Ta2V3B6 (Cmmm), (010) surface by r2SCAN meta-GGA → specific surface energy 3.85 J m⁻²
HfTa2AlC2 (P63/mmc) by r2SCAN meta-GGA → ρ 11.94 g/cm³, energy relative to competing phases 2 meV per atom, cohesive energy per atom 7.62 eV per atom, DOS at the Fermi level 0.25 per eV per atom
Ho$_2$PdO$_4$ (Cmce), (311)-oriented surface by r²SCAN+rVV10 → specific surface energy 1.59 J m⁻²
Cs2PdH6 (Fm-3m) by r2SCAN meta-GGA → ΔE for H$_2$ release 0.13 eV per molecule, first-step weight loss due to H$_2$ release 0.53 %